Calculated properties

formula & symmetry & system & lab value & theory & remark & result \\
\hline
cubic Na$_2$O & Fm$\bar{3}$m, cubic & ε$_{biax}$ = +0.8% in the (110) plane & - & TASK & - & calculated smallest direct gap 4.279 eV \\
Mg4VN4 & P-43m & +2.4% biaxial strain in the (110) plane & - & PBEsol & - & density 3.014 g/cm³; mean distance to the nearest neighbour 2.059 Å; shortest distance from N to its first shell of neighbours 1.986 Å; longest distance from N to its first shell of neighbours 2.168 Å; strain normal to the (110) plane -1.557 % \\
ordered MoS$_{0.5}$Se$_{1.5}$ & - & nanosheet, in-plane strain: +1.5%, biaxial & - & PET-OMAD-S+D3(BJ) (machine-learned potential) & - & energy relative to the unstrained cell 6.246 meV/atom; mean in-plane stress, positive in tension 2.195 N/m \\
orthorhombic ordered AlP$_{0.875}$As$_{0.125}$ & Pmm2, orthorhombic & uniaxially strained by +2% along [010] & - & PBE0@PBE & - & calculated band gap 2.77 eV \\
orthorhombic Ta$_2$O$_5$ & Cmmm, orthorhombic & - & - & r2SCAN & - & longest distance from O to its first shell of neighbours 2.208 Å \\
monoclinic Ag$_2$AsO$_3$F & C2/c, monoclinic & uniaxially strained by -3% along [100] & - & PBEsol & - & volume 14.1 Å³ per atom \\
monoclinic PtPdGeSi & Cm, monoclinic & - & - & PET-OMAD-S (machine-learned potential) & - & bulk modulus 160 GPa \\
trigonal PtS$_2$ & P$\bar{3}$m1, trigonal & ε$_{biax}$ = -1% in the (0001) plane & unstrained PtS2 (P-3m1): band gap 0.95 eV (layer-type structure) & LDA & - & calculated band gap 0.00 eV \\
cubic NiGe & Pm$\bar{3}$m, cubic & - & - & PBE & - & bulk modulus 134 GPa \\
orthorhombic Ni$_2$AgCuAl$_2$ & Amm2, orthorhombic & ε$_{biax}$ = +1.2% in the (001) plane & - & EAM (force field) & doubtful: it relaxed to a cell whose proportions differ from the given one's by over 8% & volume 16.8 Å³ per atom \\
NaKO & F-43m & - & - & PBE & - & electron effective mass 0.36 electron masses \\
Ge2CO6 & C2 & - & - & PBE+rVV10L & - & calculated smallest direct gap 3.608 eV \\
Al2PSb & P3m1 & -0.5% uniaxial strain along [11-20] & - & r2SCAN & - & lattice constant a 4.102 Å; lattice constant c 6.792 Å; density 3.480 g/cm³; mean distance to the nearest neighbour 2.454 Å; shortest distance from Sb to its first shell of neighbours 2.588 Å; longest distance from Sb to its first shell of neighbours 2.665 Å \\
MgHfO3 & R3c & - & - & r2SCAN+rVV10 & - & calculated band gap 5.88 eV \\
GeS & - & nanosheet & - & LAK & - & ionization energy 4.99 eV \\
ZrSe2 & P-3m1 & - & - & rev-vdW-DF2 & - & bulk modulus 34 GPa \\